DFT results

Compound, Symmetry, Theory, Result
ordered In0.5Ga0.5S, P63mc, r2SCAN+rVV10, "m*_DOS,e 0.20 m₀; electron effective mass in the lightest direction 0.21 m₀; heaviest principal electron mass 0.23 m₀; interband spacing to the next-higher band at the electron band edge 0.67 eV; DOS effective mass md* for holes 1.08 m₀; minimum eigenvalue of the hole effective-mass tensor 0.19 m₀"
AlCuSi2As4, I-4, r2SCAN meta-GGA, "m*_DOS,e 0.70 m₀; electron effective mass in the lightest direction 0.32 m₀; heaviest principal electron mass 0.52 m₀; interband spacing to the next-higher band at the electron band edge 0.35 eV; DOS effective mass md* for holes 0.64 m₀; minimum eigenvalue of the hole effective-mass tensor 0.38 m₀"
Sn2KI5, I4/mcm, r2SCAN+rVV10, "m*_DOS,e 0.85 m₀; electron effective mass in the lightest direction 0.21 m₀; interband spacing to the next-higher band at the electron band edge 0.64 eV; DOS effective mass md* for holes 4.72 m₀; minimum eigenvalue of the hole effective-mass tensor 1.41 m₀; highest hole effective mass in any crystal direction 2.50 m₀"
rubidium zirconate, Cmc21, r2SCAN meta-GGA, "m*_DOS,e 0.47 m₀; electron effective mass in the lightest direction 0.47 m₀; heaviest principal electron mass 0.49 m₀; interband spacing to the next-higher band at the electron band edge 1.06 eV; DOS effective mass md* for holes 3.95 m₀; minimum eigenvalue of the hole effective-mass tensor 1.30 m₀"
SnCrNaS4, Pm, r2SCAN meta-GGA, "m*_DOS,e 0.76 m₀; electron effective mass in the lightest direction 0.41 m₀; heaviest principal electron mass 1.99 m₀; interband spacing to the next-higher band at the electron band edge 0.95 eV; DOS effective mass md* for holes 2.55 m₀; minimum eigenvalue of the hole effective-mass tensor 0.42 m₀"
Mg2PI, R-3m, r2SCAN+rVV10, "m*_DOS,e 2.28 m₀; electron effective mass in the lightest direction 0.33 m₀; heaviest principal electron mass 4.05 m₀; interband spacing to the next-higher band at the electron band edge 0.14 eV; DOS effective mass md* for holes 2.25 m₀; minimum eigenvalue of the hole effective-mass tensor 0.36 m₀"
Ta3Pb2TlO10, P4/mmm, r2SCAN meta-GGA, "m*_DOS,e 0.89 m₀; electron effective mass in the lightest direction 0.30 m₀; interband spacing to the next-higher band at the electron band edge 0.22 eV; DOS effective mass md* for holes 1.26 m₀; minimum eigenvalue of the hole effective-mass tensor 0.51 m₀; highest hole effective mass in any crystal direction 3.52 m₀"
Zn2CaO3, Pmn21, r2SCAN meta-GGA, "m*_DOS,e 0.318 m₀; electron effective mass in the lightest direction 0.30 m₀; heaviest principal electron mass 0.346 m₀; interband spacing to the next-higher band at the electron band edge 2.44 eV; DOS effective mass md* for holes 3.012 m₀; minimum eigenvalue of the hole effective-mass tensor 1.748 m₀"
sodium iron arsenide, P4/nmm, r2SCAN meta-GGA, "m*_DOS,e 2.81 m₀; electron effective mass in the lightest direction 1.82 m₀; heaviest principal electron mass 2.30 m₀; interband spacing to the next-higher band at the electron band edge 0.16 eV; DOS effective mass md* for holes 1.97 m₀; minimum eigenvalue of the hole effective-mass tensor 0.62 m₀"